{"compound": "NaLiMnI₂Br₂", "space_group": "C2, #5", "method": "TASK", "remark": "doubtful", "hole eff. mass (directional harmonic avg.) [mₑ]": 2.362}
{"compound": "Cr₂Hf₂C₃", "space_group": "C2/m, #12", "method": "PBEsol", "lattice parameter along the a axis [Å]": 10.66, "lattice parameter b [Å]": 3.076, "unit-cell edge length c [Å]": 5.176, "density [g/cm³]": 10.39, "average nearest-neighbor distance [Å]": 2.024, "conventional unit cell angle β [°]": 110.6}
{"compound": "ordered Mg₀.₈Zn₀.₂In (110) surface", "space_group": "P4/mmm, #123", "system": "6.7 Å film", "method": "LDA", "remark": "doubtful", "DOS within ~0.2 eV of EF [states/eV per atom]": 0.479}
{"compound": "Pd15AuSn4", "space_group": "P4/mmm", "system": "neutral Pd vacancy (site 1 of 6), 40-atom cell, from the pure elements", "method": "r2SCAN", "defect formation energy [eV]": 1.14}
{"compound": "H₈CdCuO₄Cl₄", "space_group": "P1̄, #2", "system": "neutral hydrogen vacancy defect (site 3 of 4), 36-atom cell", "method": "SOGGA11", "total spin moment per cell [μB]": 1, "largest local spin magnetic moment μ_spin [μB]": 0.593}
{"compound": "Pb₂CdSnSe₄", "space_group": "R3̄m, #166", "system": "neutral copper interstitial, 32-atom cell, from the pure elements", "method": "r2SCAN", "remark": "doubtful", "defect formation energy [eV]": 1.18}
{"compound": "Zr₄NiGa", "space_group": "P4/mcc, #124", "method": "PET-OMat-S (machine-learned potential)", "heat of formation [eV per atom]": -0.38}
{"compound": "InGeTe", "space_group": "R3̄m, #166", "system": "substitutional lead impurity at the indium site, 1 in 8", "method": "r²SCAN+rVV10", "substitution energy E_sub [eV]": 1.13}